{"formula": "bare Mo(110)", "case": "surface Mo atom (bonded to 10 Mo, and to Cl and W of the adsorbate; level with the adsorbate-free surface's top heavy atom; one of 2 alike) beside intact adsorbed WCl5, coverage 0.89 per nm²", "xc": "r²SCAN ΔSCF on r²SCAN+rVV10 geometries", "remark": "its lab check passed, but had no case like this; at best metastable, as a reacted form is lower", "core-level Mo 3d5/2 binding energy (from the Fermi level, calibrated to one measured line) [eV]": 227.60, "core-level Mo 3d5/2 binding-energy shift (relative to the substrate's own line) [eV]": -0.30, "initial-state part of the Mo 3d5/2 shift (relative to the substrate's own line) [eV]": -0.28, "final-state (screening) part of the Mo 3d5/2 shift (relative to the substrate's own line) [eV]": -0.02}